1. Au5Sn [R32], Na substituting for Sn, 1 in 4: r2SCAN (remark: doubtful) substitution energy -0.6 eV
2. monoclinic Cd5HgTe6 [#5]: Stillinger-Weber (force field) shear modulus (Hill average) 18.93 GPa, Young's modulus (Hill average) 49.46 GPa, Poisson's ratio (Hill average) 0.306, longitudinal speed of sound in a polycrystal 3.299 km/s, transverse speed of sound in a polycrystal 1.743 km/s, elastic Debye temperature 179.2 K
3. tetragonal FeZrAs2 [#129], neutral As_Fe center, 32 atoms/cell: r2SCAN density of states within about 0.4 eV of the Fermi level 0.580 states/eV per atom
4. monoclinic KMnF4 (potassium tetrafluoromanganate(III)) [#14], neutral K_i center, 24 atoms/cell: HSE06 theoretical widest gap near the Fermi level 1.399 eV, theoretical gap between filled and empty levels 0.406 eV, net spin moment of the cell 17 μB, largest spin moment on one atom 4.449 μB
5. Pb4Sn2S3Se3 [P1], Bi substituting for Sn (next to 2 S and 4 Se), 1 in 4: LDA theoretical gap between filled and empty levels 0.000 eV
6. (100)-oriented tetragonal ordered CdS0.2Se0.8 surface [#119], slab thickness = 6.4 Å: PBEsol surface energy 0.4 J/m²
7. tetragonal BaNb7O9 [#123], Ga_Nb center (site 3 of 3), 1 of 14 replaced: r2SCAN+D3(BJ) density of states within about 0.4 eV of the Fermi level 0.230 states/eV per atom
8. PdAl [P213]: LDA density of states within about 0.4 eV of the Fermi level 0.275 states/eV per atom
9. (100)-oriented orthorhombic Mg2HgZn2Te5 surface [#44], slab thickness = 6.7 Å: r2SCAN theoretical smallest direct gap 2.129 eV
10. Sc6Ge2PS3 [C2/m]: PBEsol density of states within about 0.4 eV of the Fermi level 0.282 states/eV per atom
11. rhombohedral Sc3Zr2N4 [#166]: r2SCAN+SOC density of states within about 0.2 eV of the Fermi level 0.315 states/eV per atom
12. monoclinic TaMo2S3Se3 [#8]: r2SCAN+D3(BJ) density of states within about 0.4 eV of the Fermi level 0.337 states/eV per atom